First-principles data

orthorhombic SnS (P2_12_12_1, orthorhombic), (010)-oriented surface, top layer half a layer of Sn, then Sn, from the bulk band edges / r2SCAN+rVV10 / EA: 3.6 eV [measured: SnS (Pnma): electron affinity = 3.65 eV (single crystal, 300 K, XPS and IPES)]